r2SCAN meta-GGA run on BaCeO3(010) slab (Imma) finished: surface energy = 0.8 J/m²
DFT (PBEsol) run on Ti5Ge4 (Pnma), (010) surface finished: surface energy = 1.8 J/m²